Computed values

At the r2SCAN level, an O atom (bonded to 1 In, 1 Ga and 1 Zn at 1.81 to 2.08 Å) in a-InGaZnO4 at a low density of 4.75 g/cm³ (quenched, defect-free, sample ID 1) (remark: such values missed their lab check; a learned potential made the glass) shows a quadrupole coupling C_Q of ¹⁷O of -4.25 MHz and a field-gradient asymmetry η of 0.77.